Simulation summary

We ran DFT (PBEsol) on Ti3Sc5N8 (R-3m) and found that its G is 187 GPa and its Young's modulus of elasticity is 447 GPa. We ran DFT (PBEsol) on monoclinic zinc tungstate and found that its G is 54 GPa and its Young's modulus of elasticity is 146 GPa. We ran r2SCAN+rVV10 on CrInO3 (R3c) and found that its G is 94 GPa and its Young's modulus of elasticity is 244 GPa. When Fe4SmLa3O12 (Pm) is calculated with r2SCAN+U, the G is 85 GPa and the Young's modulus of elasticity is 219 GPa.